Relaxed structures from a DFT study of these cases:
- Al on Si's site with added H near the interface of SiO2 on Si(001)
- Al on Si's site near the interface of SiO2 on Si(001)

They can include metastable forms and reference structures, such as a clean host or a free molecule. Learned potentials proposed many of the starting structures, and made any amorphous part.

A periodic cell (AlH7O86Si165), relaxed in r2SCAN:
259
Lattice="12.1738 0 0 0 12.1738 0 -0.3008 0.1299 29.8115" pbc="T T T"
O 5.978 6.069 0.097
Si 9.366 11.248 0.109
O 3.815 1.389 0.204
Si 2.469 8.95 0.403
Si 2.265 0.924 0.534
O 10.426 10.087 0.472
Si 4.49 5.553 0.636
Si 11.737 7.676 0.628
Si 7.121 10.566 0.625
Si 5.292 1.923 0.693
Si 11.915 3.91 0.724
Si 7.466 6.618 0.667
Si 9.567 3.285 0.886
O 9.888 0.304 1.007
Si 2.327 10.983 1.675
Si 3.526 7.341 1.822
Si 6.119 0.08 1.916
Si 1.123 2.436 1.942
Si 7.209 8.588 1.927
Si 10.915 9.43 1.918
Si 8.422 4.968 2.027
Si 12.111 5.867 1.978
Si 4.827 3.737 2.066
Si 9.669 1.396 2.212
Si 4.178 11.563 3.138
Si 5.332 8.011 3.237
Si 0.521 10.417 3.159
Si 2.924 3.142 3.31
Si 1.772 6.641 3.256
Si 9.046 9.091 3.322
Si 7.81 0.69 3.425
Si 11.589 1.784 3.441
Si 6.651 4.287 3.402
Si 10.256 5.556 3.38
Si 1.13 8.55 4.539
Si 3.55 1.222 4.555
Si 5.999 6.18 4.637
Si 4.753 9.808 4.621
Si 10.885 3.679 4.685
Si 2.371 4.918 4.72
Si 8.445 10.96 4.657
Si -0.044 12.111 4.715
Si 7.213 2.486 4.778
Si 9.659 7.344 4.753
Si 1.784 0.61 6.011
Si 5.339 1.843 6.008
Si 0.526 4.307 6.042
Si 4.209 5.531 6.036
Si 11.527 7.972 6.016
Si 2.934 9.158 5.969
Si 6.595 10.375 5.998
Si 10.264 11.553 6.034
Si 9.074 3.071 6.067
Si 7.807 6.737 6.052
Si 5.994 0.033 7.364
Si 9.671 1.222 7.384
Si 1.147 2.454 7.362
Si 4.783 3.678 7.378
Si 8.44 4.901 7.4
Si -0.069 6.135 7.387
Si 3.571 7.355 7.375
Si 7.201 8.566 7.393
Si 10.883 9.758 7.413
Si 2.361 10.969 7.377
Si 7.827 0.641 8.729
Si 11.494 1.844 8.727
Si 2.959 3.083 8.736
Si 6.616 4.269 8.746
Si 10.274 5.522 8.744
Si 1.756 6.727 8.744
Si 4.181 11.591 8.729
Si 5.394 7.943 8.761
Si 9.033 9.154 8.753
Si 0.535 10.393 8.758
Si -0.07 0.054 10.118
Si 3.562 1.252 10.088
Si 7.24 2.46 10.114
Si 10.893 3.673 10.085
Si 2.372 4.9 10.111
Si 6.003 6.087 10.116
Si 9.621 7.317 10.11
Si 1.128 8.546 10.093
Si 4.799 9.79 10.091
Si 8.44 11.002 10.098
Si 5.393 1.845 11.443
Si 0.552 4.255 11.448
Si 11.454 7.93 11.43
Si 2.975 9.156 11.411
Si 1.753 0.661 11.489
Si 9.069 3.103 11.472
Si 4.187 5.497 11.497
Si 7.819 6.679 11.508
Si 6.618 10.396 11.46
Si 10.264 11.629 11.459
Si 12.041 6.061 12.74
Si 9.687 1.3 12.833
Si 4.816 3.644 12.843
Si 3.617 7.378 12.794
Si 7.214 8.554 12.795
Si 10.847 9.771 12.769
Si 2.34 10.954 12.771
Si 6 12.223 12.827
Si 1.17 2.482 12.903
Si 8.433 4.86 12.93
Al 1.62 6.978 14.075
Si 9.009 9.211 14.122
Si 0.496 10.366 14.105
Si 4.155 11.519 14.132
Si 7.827 0.755 14.161
Si 11.494 1.905 14.247
Si 10.33 5.521 14.2
Si 5.402 7.983 14.166
Si 3.08 2.945 14.271
Si 6.576 4.215 14.285
H 2.308 5.866 15.244
Si 8.365 11.076 15.434
Si 5.992 6.159 15.488
Si 9.729 7.426 15.456
Si -0.103 12.158 15.461
Si 3.607 1.058 15.628
Si 4.775 9.762 15.567
Si 10.936 3.731 15.651
Si 0.99 8.662 15.66
Si 7.16 2.394 15.761
Si 2.696 4.559 15.92
Si 7.953 6.596 16.659
Si 1.792 0.1 16.843
Si 6.444 10.922 16.786
Si 10.246 11.462 16.755
Si 8.903 3.56 16.907
Si 11.205 8.523 16.948
Si 2.83 9.378 16.859
Si 5.545 1.046 17.013
Si 0.669 4.272 17.032
O 8.31 5.073 17.148
Si 4.487 5.509 17.163
O 10.618 9.984 17.367
O 2.417 10.866 17.412
O 0.451 5.785 17.603
H 9.992 0.225 17.882
H 5.159 4.406 17.911
O 7.824 7.613 17.93
O 1.249 0.78 18.221
O 3.073 8.384 18.161
O 6.909 10.166 18.184
O 9.242 3.103 18.446
O 0.911 3.346 18.355
O 11.344 7.841 18.426
Si 4.166 7.305 18.698
Si 11.747 6.345 18.847
Si 7.038 8.687 18.836
O 10.426 5.439 18.989
O 5.535 8.117 19.015
Si 1.559 2.075 19.117
Si 4.597 1.36 19.212
O 3.178 2.205 19.242
Si 9.701 4.14 19.615
O 4.326 12.037 19.818
O 5.608 2.158 20.201
O 0.455 6.337 20.181
O 3.72 6.728 20.172
O 7.852 8.816 20.222
O 8.433 4.657 20.45
O 0.804 1.912 20.538
O 10.782 3.395 20.522
H 2.14 11.001 20.594
O 6.08 5.727 20.805
O 7.994 1.47 21.066
H 2.431 7.957 21.141
O 8.714 11.148 21.145
Si 3.467 11.391 21.061
O 10.585 0.861 21.169
Si 11.54 2.176 21.233
Si 4.719 6.357 21.418
Si 6.551 2.039 21.512
Si 7.288 4.934 21.531
Si 8.131 9.698 21.55
Si 9.097 0.446 21.663
Si 0.553 6.934 21.677
O 4.22 10.099 21.682
O 1.734 8.027 21.803
O 6.746 3.525 22.123
O 11.33 7.642 22.057
O 3.347 0.35 22.215
O 5.078 7.7 22.226
O 4.016 5.239 22.343
O 6.731 9.821 22.337
O 9.208 9.032 22.53
O 5.864 1.081 22.635
O 0.777 5.658 22.647
Si 5.242 9.264 22.602
O 11.771 2.639 22.764
O 7.785 5.853 22.77
Si 4.34 1.135 23.214
O 3.9 2.684 23.179
O 9.967 4.568 23.214
Si 10.407 8.232 23.23
O 9.001 0.559 23.277
Si 3.878 4.228 23.6
Si 10.993 3.512 23.883
Si 8.958 5.655 23.869
O 9.755 7.035 24.115
Si 1.074 5.303 24.188
O 11.304 9.148 24.227
O 4.978 9.436 24.2
O 2.454 4.496 24.303
O 11.281 0.239 24.462
Si 9.833 0.941 24.602
O 4.25 0.449 24.685
O 5.045 4.505 24.695
O 10.086 2.527 24.783
O -0.097 4.33 24.76
O 1.14 6.671 25.029
O 1.693 12 24.955
O 4.807 7.05 25.132
O 8.38 5.117 25.268
Si 5.435 8.506 25.452
O 7.062 8.489 25.596
Si 0.215 12.164 25.601
Si 11.182 9.382 25.835
Si 3.083 12.276 25.756
O 9.047 0.44 25.896
Si 4.945 5.621 25.867
O 9.587 9.432 26.085
O -0.243 10.757 26.3
Si 1.117 7.378 26.48
O 2.263 8.521 26.502
O 0.31 1.325 26.556
O 11.863 8.14 26.641
Si 8.073 9.26 26.611
O 2.907 1.396 26.724
Si 7.746 5.07 26.746
O 3.306 11.004 26.723
O 3.671 5.261 26.771
O 6.278 5.745 26.761
O 7.447 10.743 26.815
O 4.821 8.974 26.88
O 7.454 3.545 27.176
Si 8.266 12.088 27.185
Si 3.325 9.479 27.253
Si 1.555 1.93 27.451
O 1.748 3.551 27.61
O 1.377 6.208 27.591
O 7.258 1.027 27.761
Si 2.471 5.009 27.813
O 8.735 5.864 27.761
O 8.177 8.463 28.011
Si 7.28 2.512 28.399
O 9.32 11.724 28.355
Si 8.743 7.146 28.787
O 3.024 9.385 28.842
O 1.269 1.21 28.876
H -0.159 4.28 29.127
O 5.889 2.617 29.236
H 6.036 10.479 29.191
O 8.56 2.792 29.34
O 3.154 5.155 29.277
O 10.273 7.418 29.317
O 0.675 8.456 29.808

A periodic cell (AlH7O86Si165, charge -1, net moment 1 μB), relaxed in r2SCAN:
259
Lattice="12.1738 0 0 0 12.1738 0 -0.3008 0.1299 29.8115" pbc="T T T"
O 0.973 8.334 -0.002
O 5.974 6.076 0.098
Si 9.366 11.257 0.109
O 3.815 1.397 0.204
Si 2.469 8.954 0.405
Si 2.266 0.93 0.536
O 10.427 10.099 0.473
Si 4.487 5.558 0.642
Si 11.734 7.686 0.633
Si 7.121 10.573 0.626
Si 5.293 1.929 0.696
Si 11.913 3.918 0.726
Si 7.462 6.623 0.67
Si 9.565 3.292 0.891
O 9.884 0.315 1.006
Si 2.328 10.989 1.677
Si 3.523 7.347 1.826
Si 6.118 0.087 1.92
Si 1.121 2.443 1.942
Si 7.207 8.596 1.929
Si 10.914 9.442 1.921
Si 8.418 4.974 2.031
Si 12.108 5.876 1.98
Si 4.827 3.742 2.07
Si 9.667 1.403 2.216
Si 4.176 11.57 3.143
Si 5.33 8.019 3.241
Si 0.52 10.426 3.162
Si 2.922 3.15 3.311
Si 1.769 6.649 3.26
Si 9.044 9.103 3.325
Si 7.808 0.699 3.43
Si 11.588 1.792 3.443
Si 6.649 4.294 3.408
Si 10.252 5.565 3.382
Si 1.128 8.559 4.543
Si 3.546 1.231 4.558
Si 5.996 6.188 4.642
Si 4.751 9.815 4.627
Si 10.883 3.688 4.687
Si 2.369 4.926 4.722
Si 8.442 10.971 4.665
Si -0.046 12.121 4.719
Si 7.209 2.493 4.785
Si 9.656 7.355 4.756
Si 1.781 0.621 6.016
Si 5.331 1.852 6.013
Si 0.524 4.316 6.045
Si 4.205 5.54 6.041
Si 11.525 7.981 6.018
Si 2.931 9.167 5.975
Si 6.591 10.384 6.007
Si 10.261 11.566 6.04
Si 9.072 3.083 6.071
Si 7.805 6.749 6.056
Si 5.981 0.041 7.37
Si 9.669 1.238 7.391
Si 1.144 2.467 7.367
Si 4.778 3.687 7.384
Si 8.439 4.914 7.404
Si -0.069 6.145 7.39
Si 3.566 7.363 7.381
Si 7.197 8.573 7.402
Si 10.879 9.768 7.414
Si 2.356 10.979 7.381
Si 7.815 0.659 8.725
Si 11.492 1.865 8.738
Si 2.954 3.093 8.745
Si 6.613 4.286 8.748
Si 10.277 5.531 8.749
Si 4.171 11.594 8.742
Si 1.754 6.734 8.754
Si 5.386 7.951 8.772
Si 9.034 9.161 8.758
Si 0.528 10.406 8.758
Si -0.076 0.067 10.117
Si 3.554 1.26 10.097
Si 7.237 2.479 10.114
Si 10.9 3.697 10.106
Si 2.37 4.907 10.125
Si 5.99 6.095 10.126
Si 9.63 7.324 10.117
Si 1.124 8.562 10.092
Si 4.778 9.789 10.109
Si 8.425 11.017 10.083
Si 5.39 1.873 11.439
Si 11.466 7.942 11.445
Si 2.953 9.146 11.443
Si 10.24 11.649 11.441
Si 1.739 0.67 11.496
Si 9.066 3.119 11.477
Si 0.558 4.289 11.486
Si 4.18 5.509 11.524
Si 7.821 6.69 11.502
Si 6.609 10.41 11.454
Si 10.814 9.793 12.741
Si 5.992 0.072 12.806
Si 9.68 1.309 12.835
Si -0.046 6.133 12.785
Si 3.552 7.36 12.834
Si 7.194 8.561 12.777
Si 2.32 10.961 12.779
Si 1.183 2.49 12.917
Si 4.787 3.643 12.867
Si 8.438 4.882 12.929
Si 8.992 9.218 14.118
Si 0.446 10.37 14.096
Si 4.158 11.547 14.11
Si 7.813 0.764 14.157
Si 11.491 1.906 14.245
Si 10.362 5.547 14.188
Si 5.388 7.993 14.159
Si 3.052 2.977 14.333
Si 6.565 4.242 14.293
Al 1.769 6.703 14.392
Si 9.714 7.43 15.445
Si 8.35 11.08 15.429
Si 5.942 6.176 15.497
Si 4.769 9.795 15.515
Si -0.104 12.159 15.477
Si 3.589 1.048 15.627
Si 10.93 3.744 15.631
Si 0.897 8.633 15.579
Si 2.561 4.806 15.704
Si 7.144 2.405 15.755
H 3.379 7.638 16.166
Si 7.922 6.598 16.648
Si 2.868 9.099 16.771
Si 6.418 10.925 16.77
Si 10.231 11.467 16.755
Si 1.83 12.135 16.839
Si 8.898 3.571 16.882
Si 5.534 1.046 17
Si 0.702 4.263 16.959
Si 11.187 8.545 16.953
O 8.303 5.082 17.137
Si 4.323 5.59 17.093
O 2.392 10.679 17.258
O 10.576 9.991 17.393
O 0.419 5.713 17.656
H 4.954 4.424 17.811
H 9.957 0.236 17.874
O 7.809 7.617 17.918
O 0.932 3.219 18.204
O 6.86 10.151 18.169
O 1.354 0.63 18.258
O 3.04 8.468 18.326
O 9.241 3.115 18.424
O 11.349 7.834 18.414
Si 4.113 7.313 18.72
Si 7.002 8.675 18.826
Si 11.722 6.335 18.854
O 10.367 5.483 19.032
O 5.524 8.074 19.048
Si 1.579 2.009 19.051
Si 4.604 1.36 19.199
O 3.186 2.195 19.246
Si 9.682 4.143 19.604
O 4.344 12.035 19.817
O 5.611 2.153 20.204
O 0.432 6.331 20.191
O 3.704 6.704 20.205
O 7.838 8.821 20.205
O 0.792 1.904 20.471
O 10.781 3.397 20.493
O 8.411 4.604 20.467
H 2.151 10.984 20.582
O 6.077 5.71 20.821
Si 3.477 11.38 21.044
O 7.994 1.472 21.075
H 2.413 7.978 21.115
O 8.71 11.146 21.131
O 10.583 0.862 21.154
Si 11.546 2.175 21.186
Si 4.716 6.348 21.426
Si 6.545 2.03 21.514
Si 7.274 4.91 21.544
Si 8.13 9.692 21.531
Si 9.098 0.441 21.651
Si 0.563 6.928 21.676
O 4.235 10.097 21.682
O 1.734 8.03 21.799
O 11.34 7.621 22.085
O 3.346 0.334 22.211
O 6.728 3.507 22.151
O 5.089 7.689 22.241
O 6.745 9.809 22.347
O 4.032 5.231 22.373
O 9.22 9.03 22.505
O 5.863 1.061 22.634
O 0.812 5.652 22.646
Si 5.251 9.254 22.598
O 11.783 2.64 22.722
O 7.784 5.832 22.779
Si 4.338 1.117 23.208
O 3.901 2.667 23.199
O 9.988 4.582 23.207
Si 10.403 8.231 23.229
O 9.011 0.533 23.27
Si 3.892 4.213 23.616
Si 11.01 3.506 23.848
Si 8.965 5.651 23.867
O 9.736 7.045 24.122
Si 1.091 5.29 24.185
O 11.292 9.152 24.231
O 4.982 9.432 24.199
O 2.472 4.489 24.328
O 11.289 0.232 24.462
Si 9.84 0.935 24.586
O 4.253 0.431 24.683
O 10.095 2.522 24.745
O -0.079 4.307 24.742
O 5.055 4.484 24.72
O 1.137 6.657 25.033
O 1.695 11.991 24.96
O 4.815 7.042 25.134
O 8.4 5.106 25.272
Si 5.436 8.501 25.447
O 7.064 8.491 25.6
Si 0.219 12.159 25.603
Si 11.182 9.38 25.838
Si 3.088 12.268 25.755
O 9.056 0.452 25.893
Si 4.956 5.616 25.874
O 9.589 9.432 26.101
O -0.242 10.754 26.306
Si 1.117 7.371 26.478
O 2.263 8.515 26.5
O 0.315 1.323 26.557
O 11.866 8.136 26.64
Si 8.072 9.264 26.615
O 2.912 1.39 26.723
Si 7.758 5.073 26.746
O 3.307 10.999 26.728
O 3.685 5.268 26.79
O 6.292 5.751 26.763
O 7.452 10.751 26.812
O 4.821 8.966 26.878
O 7.461 3.55 27.181
Si 8.273 12.096 27.179
Si 3.326 9.472 27.252
Si 1.561 1.928 27.449
O 1.758 3.548 27.609
O 1.379 6.206 27.595
O 7.263 1.033 27.757
Si 2.476 5.008 27.818
O 8.743 5.871 27.763
O 8.167 8.469 28.018
Si 7.283 2.515 28.401
O 9.323 11.732 28.354
Si 8.74 7.153 28.791
O 3.025 9.379 28.842
O 1.273 1.211 28.876
H -0.163 4.287 29.127
O 5.89 2.618 29.236
H 6.036 10.489 29.191
O 8.56 2.794 29.346
O 3.149 5.154 29.287
O 10.269 7.431 29.32

A periodic cell (AlH7O86Si165), relaxed in r2SCAN:
259
Lattice="12.1738 0 0 0 12.1738 0 -0.3008 0.1299 29.8115" pbc="T T T"
O 0.978 8.326 -0.003
O 5.981 6.068 0.097
Si 9.37 11.248 0.109
O 3.818 1.388 0.206
Si 2.473 8.949 0.403
Si 2.268 0.923 0.535
O 10.429 10.087 0.474
Si 4.493 5.552 0.637
Si 11.74 7.676 0.629
Si 7.124 10.565 0.625
Si 5.296 1.921 0.694
Si 11.918 3.909 0.725
Si 7.469 6.617 0.667
Si 9.57 3.284 0.887
O 9.889 0.304 1.008
Si 2.331 10.982 1.677
Si 3.529 7.34 1.823
Si 6.122 0.079 1.918
Si 1.125 2.435 1.943
Si 7.212 8.587 1.927
Si 10.918 9.431 1.919
Si 8.424 4.966 2.029
Si 12.114 5.867 1.979
Si 4.83 3.736 2.067
Si 9.671 1.395 2.213
Si 4.181 11.561 3.141
Si 5.335 8.01 3.239
Si 0.524 10.417 3.161
Si 2.927 3.142 3.311
Si 1.775 6.64 3.257
Si 9.049 9.09 3.324
Si 7.813 0.689 3.427
Si 11.592 1.782 3.443
Si 6.654 4.286 3.404
Si 10.258 5.555 3.381
Si 1.133 8.549 4.54
Si 3.554 1.221 4.557
Si 6.001 6.179 4.638
Si 4.757 9.806 4.625
Si 10.887 3.678 4.687
Si 2.374 4.917 4.721
Si 8.448 10.959 4.66
Si -0.04 12.111 4.718
Si 7.214 2.484 4.78
Si 9.661 7.343 4.755
Si 1.788 0.611 6.014
Si 5.34 1.842 6.012
Si 0.529 4.305 6.043
Si 4.211 5.53 6.038
Si 11.531 7.97 6.016
Si 2.937 9.156 5.972
Si 6.599 10.374 6.003
Si 10.266 11.552 6.036
Si 9.075 3.07 6.07
Si 7.809 6.736 6.053
Si 5.996 0.032 7.368
Si 9.672 1.221 7.385
Si 1.15 2.455 7.366
Si 4.784 3.678 7.383
Si 8.44 4.9 7.403
Si -0.066 6.134 7.388
Si 3.574 7.353 7.378
Si 7.206 8.563 7.397
Si 10.886 9.757 7.413
Si 2.365 10.968 7.378
Si 7.828 0.645 8.732
Si 11.496 1.844 8.728
Si 2.96 3.086 8.743
Si 10.276 5.518 8.743
Si 1.758 6.721 8.747
Si 4.184 11.588 8.735
Si 6.615 4.27 8.752
Si 5.397 7.941 8.764
Si 9.041 9.149 8.757
Si 0.538 10.393 8.756
Si -0.066 0.053 10.117
Si 3.564 1.251 10.091
Si 7.24 2.462 10.122
Si 10.894 3.671 10.086
Si 2.371 4.901 10.125
Si 6.002 6.089 10.124
Si 9.63 7.31 10.116
Si 1.129 8.546 10.089
Si 4.803 9.785 10.096
Si 8.441 11.001 10.093
Si 5.388 1.855 11.449
Si 11.468 7.92 11.433
Si 2.97 9.157 11.411
Si 1.751 0.666 11.49
Si 9.071 3.109 11.477
Si 0.545 4.253 11.457
Si 4.186 5.508 11.515
Si 7.824 6.68 11.511
Si 6.623 10.399 11.46
Si 10.262 11.633 11.452
Si 10.826 9.76 12.749
Si 9.688 1.301 12.833
Si -0.096 6.077 12.759
Si 3.62 7.41 12.815
Si 7.224 8.56 12.795
Si 2.353 10.958 12.763
Si 5.998 12.227 12.822
Si 1.185 2.481 12.913
Si 4.798 3.644 12.86
Si 8.442 4.87 12.939
Al 1.855 6.447 14.125
Si 9.012 9.213 14.133
Si 0.484 10.356 14.054
Si 4.159 11.525 14.134
Si 7.822 0.765 14.155
Si 11.498 1.895 14.245
Si 10.354 5.518 14.206
Si 5.425 7.982 14.17
Si 3.065 2.976 14.314
Si 6.574 4.222 14.285
H 0.915 7.355 15.325
Si 8.357 11.086 15.427
Si 5.991 6.16 15.5
Si 9.739 7.429 15.468
Si -0.106 12.13 15.459
Si 3.614 1.071 15.619
Si 4.793 9.765 15.559
Si 10.948 3.723 15.661
Si 2.588 4.779 15.736
Si 7.158 2.4 15.759
Si 0.917 8.813 15.767
Si 7.955 6.594 16.661
Si 1.8 0.12 16.823
Si 6.446 10.93 16.794
Si 10.218 11.493 16.762
Si 8.908 3.558 16.901
Si 2.873 9.386 16.881
Si 5.545 1.052 17.013
Si 0.699 4.335 16.991
Si 11.117 8.572 17.037
O 8.316 5.072 17.144
Si 4.39 5.533 17.089
O 2.398 10.868 17.392
O 10.517 10.025 17.45
O 0.388 5.828 17.593
H 9.979 0.308 17.846
H 4.997 4.39 17.838
O 7.846 7.619 17.929
O 1.253 0.826 18.183
O 3.088 8.408 18.185
O 6.906 10.162 18.186
O 0.978 3.412 18.319
O 9.237 3.099 18.442
O 11.291 7.864 18.492
Si 4.172 7.29 18.684
Si 7.043 8.681 18.835
Si 11.71 6.353 18.863
O 10.389 5.452 19.008
O 5.548 8.093 19.003
Si 1.574 2.121 19.084
Si 4.603 1.363 19.212
O 3.191 2.211 19.246
Si 9.683 4.136 19.616
O 4.325 12.037 19.812
O 5.619 2.151 20.203
O 0.443 6.324 20.181
O 3.724 6.716 20.16
O 7.854 8.815 20.222
O 0.801 1.942 20.496
O 10.774 3.4 20.517
O 8.412 4.632 20.455
H 2.143 10.998 20.594
O 6.077 5.72 20.811
O 8.002 1.475 21.074
H 2.431 7.945 21.119
O 8.717 11.149 21.136
Si 3.47 11.393 21.058
O 10.594 0.863 21.158
Si 11.545 2.183 21.214
Si 4.715 6.354 21.414
Si 6.555 2.033 21.518
Si 7.278 4.924 21.541
Si 8.136 9.698 21.547
Si 9.107 0.445 21.658
Si 0.557 6.927 21.673
O 4.229 10.106 21.68
O 1.737 8.023 21.782
O 6.735 3.517 22.139
O 11.336 7.635 22.062
O 3.347 0.352 22.212
O 5.073 7.702 22.217
O 4.011 5.241 22.344
O 6.738 9.816 22.338
O 9.219 9.036 22.525
O 5.866 1.069 22.635
O 0.792 5.655 22.646
Si 5.246 9.263 22.599
O 11.78 2.641 22.747
O 7.785 5.845 22.775
Si 4.343 1.132 23.213
O 3.907 2.682 23.179
O 9.975 4.571 23.208
Si 10.411 8.231 23.23
O 9.015 0.546 23.273
Si 3.883 4.226 23.6
Si 11.001 3.509 23.869
Si 8.964 5.652 23.868
O 9.752 7.036 24.114
Si 1.082 5.298 24.187
O 11.308 9.145 24.228
O 4.982 9.434 24.197
O 2.461 4.491 24.308
O 11.291 0.235 24.462
Si 9.842 0.936 24.597
O 4.253 0.445 24.684
O 5.052 4.504 24.693
O 10.093 2.523 24.767
O -0.09 4.324 24.752
O 1.144 6.666 25.028
O 1.699 11.995 24.958
O 4.811 7.049 25.13
O 8.393 5.11 25.269
Si 5.439 8.504 25.449
O 7.066 8.489 25.595
Si 0.222 12.16 25.603
Si 11.187 9.379 25.837
Si 3.089 12.273 25.757
O 9.056 0.441 25.895
Si 4.952 5.62 25.865
O 9.592 9.429 26.087
O -0.239 10.753 26.302
Si 1.122 7.375 26.479
O 2.267 8.519 26.5
O 0.316 1.322 26.558
O 11.868 8.136 26.641
Si 8.077 9.26 26.611
O 2.913 1.393 26.726
Si 7.753 5.069 26.745
O 3.312 11.002 26.725
O 3.68 5.258 26.773
O 6.287 5.747 26.756
O 7.454 10.743 26.813
O 4.825 8.971 26.878
O 7.457 3.545 27.178
Si 8.273 12.088 27.183
Si 3.329 9.476 27.253
Si 1.56 1.928 27.451
O 1.754 3.549 27.61
O 1.384 6.206 27.59
O 7.264 1.027 27.758
Si 2.478 5.006 27.812
O 8.74 5.864 27.762
O 8.178 8.462 28.011
Si 7.285 2.51 28.399
O 9.325 11.724 28.355
Si 8.746 7.147 28.787
O 3.028 9.381 28.842
O 1.273 1.209 28.878
H -0.156 4.279 29.128
O 5.893 2.613 29.237
H 6.039 10.478 29.192
O 8.564 2.79 29.342
O 3.159 5.153 29.278
O 10.275 7.42 29.318
